Calculated properties

triclinic PdSe<sub>2</sub>I<sub>6</sub> in P-1, No. 2, (1-11) slab | r2SCAN+rVV10 | specific surface energy 0.18 J/m²
orthorhombic Cr<sub>2</sub>V<sub>2</sub>C<sub>3</sub> in Cmcm, No. 63, (131) slab | DFT (r2SCAN) | specific surface energy 2.23 J/m²
monoclinic C<sub>2</sub>H<sub>6</sub>TeI<sub>2</sub> in C2/c, No. 15, (20-1) slab | DFT (r2SCAN) (remark: perhaps lowered by a distortion) | specific surface energy 0.04 J/m²
tetragonal ordered Mg<sub>0.25</sub>Hg<sub>0.25</sub>Cd<sub>0.5</sub>S in I-42m, No. 121, (102) slab | r2SCAN+rVV10 | specific surface energy 0.57 J/m²
Fe13Pt3 in Amm2, (010) surface | DFT (r2SCAN) | specific surface energy 2.31 J/m²
hexagonal InYO<sub>3</sub> in P6<sub>3</sub>cm, No. 185, (21-30) slab | DFT (r2SCAN) | specific surface energy 1.18 J/m²
monoclinic SnI<sub>2</sub>Cl<sub>2</sub> in C2/c, No. 15, (102) slab | r2SCAN+rVV10 | specific surface energy 0.10 J/m²
orthorhombic HgSbAs in I2<sub>1</sub>2<sub>1</sub>2<sub>1</sub>, No. 24, (100) slab | r2SCAN+rVV10 (remark: perhaps lowered by a distortion) | specific surface energy 0.45 J/m²
Th2C in R-3m, (10-14) surface | DFT (r2SCAN) | specific surface energy 1.01 J/m²
tetragonal Ti<sub>2</sub>Ca<sub>2</sub>SrO<sub>7</sub> in I4/mmm, No. 139, (101) slab | DFT (r2SCAN) | specific surface energy 1.14 J/m²
tetragonal Fe<sub>5</sub>Ge in P4/mmm, No. 123, (001) slab | DFT (r2SCAN) | specific surface energy 1.46 J/m²
alacránite (As<sub>8</sub>S<sub>9</sub>), (20-1) slab | r2SCAN+rVV10 | specific surface energy 0.20 J/m²
monoclinic Zr<sub>2</sub>MgO<sub>5</sub> in C2/c, No. 15, (001) slab | DFT (r2SCAN) | specific surface energy 1.16 J/m²
rhombohedral SrTiB<sub>2</sub>O<sub>6</sub> in R-3, No. 148, (10-14) slab | DFT (r2SCAN) | specific surface energy 0.72 J/m²
rhombohedral InSbSe<sub>2</sub> in R-3m, No. 166, (10-14) slab | r2SCAN+rVV10 | specific surface energy 0.35 J/m²
tetragonal Bi<sub>2</sub>AgAc in P4/nmm, No. 129, (112) slab | r2SCAN+rVV10 | specific surface energy 0.81 J/m²
trigonal Nb<sub>2</sub>ZnSr<sub>3</sub>O<sub>9</sub> in P-3m1, No. 164, (01-12) slab | DFT (r2SCAN) | specific surface energy 1.01 J/m²
Fe3Ir in P-6m2, (10-12) surface | DFT (r2SCAN) | specific surface energy 2.06 J/m²
orthorhombic Ag<sub>3</sub>NaO<sub>2</sub> in Ibam, No. 72, (010) slab | DFT (r2SCAN) | specific surface energy 0.80 J/m²
Ni7Ge4 in Imm2, (010) surface, no spin | DFT (r2SCAN) | specific surface energy 1.58 J/m²
orthorhombic SbSeBr in Pnma, No. 62, (201) slab | r2SCAN+rVV10 | specific surface energy 0.22 J/m²
CuAl2-type NiTa<sub>2</sub>, (312) slab, spin-paired calculation | DFT (r2SCAN) | specific surface energy 2.93 J/m²
half-Heusler SnPdZr, (111) slab | DFT (r2SCAN) | specific surface energy 1.73 J/m²
Cs4InI5 in P4, (201) surface | r2SCAN+rVV10 | specific surface energy 0.22 J/m²